First-principles data

Formula  Symmetry  System  Functional  Remark  Result
3C-SiC  F-43m  Rh on Si's site, 3C polytype, charge -1, spin 1, about Cs symmetry, nucleus: Si with 4 C at 1.87 to 1.90 Å, 3.08 Å from the atom with the most spin, mean of 2 alike  DD-PBE0 on HSE06 geometries  the ground state is unsure; the isotropic part lacks core polarization  isotropic ²⁹Si hyperfine coupling a -1.81 MHz; axial ²⁹Si hyperfine coupling b (A∥ = a + 2b) -0.27 MHz
diamond cubic Si  Fd-3m  Sb on Si's site next to interstitial C, net spin 1 μB at charge 0 and 0 μB at charge -1  HSE06 hybrid DFT  such energies were too low in their lab check  vertical photoionization energy (electron release from charge -1) 0.28 eV; vertical emission energy if radiative (hole capture at charge -1) 0.86 eV
Ge  -  Bi<sub>Ge</sub>–C<sub>Ge</sub>, total magnetic moment 0 μB for q = +1 and 1 μB for q = 0  HSE06 hybrid DFT  from an extrapolated curve; such values missed their lab check  relaxation energy (charge 0, from the geometry of charge +1) 0.17 eV; Huang Rhys factor (charge 0, from the geometry of charge +1) 14
gas-phase reaction Ru(C2H5)Cp(CO)2 + C6H5OH → Ru(OC6H5)Cp(CO)2 + C2H6  -  second reactant: a molecular model of a phenolic hydroxyl; surface modeled: an oxidised carbon mask, or a resist  PBE0-D3(BJ)//ωB97X-D3(BJ)  not checked against measurements  reaction enthalpy at 298 K -5.7 kJ/mol
As1 Ga1  -  B<sub>Ga</sub>–Ga<sub>As</sub>, ground-state configuration in each charge state  HSE06 hybrid DFT  the spin is unsure; it may have changed its form  change in formation energy at -2% biaxial strain in the (001) plane in the most favourable orientation (charge 0) -326 meV
structurally rearranged amorphous Si<sub>3</sub>N<sub>4</sub> surface bearing NH<sub>2</sub> and NH groups  -  one impact of a neutral 5 eV H atom, normal incidence, aimed 0.1 Å from the highest Si atom, on a line passing 0.60 Å from H 0.7 Å above the top and 0.66 Å from N at the top, slab at 0 K, depth measured below the host's highest atom, negative above it  r2SCAN molecular dynamics  one trajectory, not a mean; a learned potential made the glass  gain in potential energy (at 12 fs) 1.95 eV; gain in potential energy (at 15.6 fs) 1.91 eV; gain in potential energy (at 67.9 fs) 1.98 eV; gain in potential energy (at 123.2 fs) 1.44 eV; gain in potential energy (at 165.7 fs) 1.71 eV; gain in potential energy (at 230 fs) 1.21 eV
adsorbate-free TiN(100)  -  one impact of a neutral 25 eV H atom, along the surface normal, projectile path 1.08 Å from N at the top and 1.12 Å from Ti 0.2 Å down from the top, 0 K slab, depths from the highest atom of the host, negative above it  r2SCAN molecular dynamics  the total energy wasn't well conserved; one trajectory, not a mean; leaves out the loss to the electrons, which may be larger  kinetic energy of the projectile (at 0.1 fs) 25.49 eV; kinetic energy of the projectile (at 1 fs) 25.84 eV; kinetic energy of the projectile (at 1.9 fs) 25.89 eV; kinetic energy of the projectile (at 2.8 fs) 24.55 eV; kinetic energy of the projectile (at 3.8 fs) 20.96 eV; kinetic energy of the projectile (at 4.8 fs) 22.88 eV
an adatom of Fe on free-standing monolayer 2H-MoSe2  -  -  r2SCAN+rVV10  not checked against measurements  binding energy of the free neutral atom to the sheet (positive if bound) 1.68 eV